First-principles data

At the r²SCAN+rVV10 level, tetrakis(dimethylamido)hafnium adsorbed on a full inhibitor layer of butylamine (bound by BuNH2 → C4H10N* + ½ H2; 2.5 per nm²), less one molecule per cell, on clean Ru(0001) (1.57 nm² supercell) shows a shortest distance from the molecule's Hf to the surface's Ru of 2.98 Å, a shortest distance from the molecule's N to the surface's Ru of 2.18 Å, a height of the precursor's Hf above the undisturbed layer's top heavy atom of -1.6 Å and a net Bader charge of the adsorbed molecule of -0.04 e.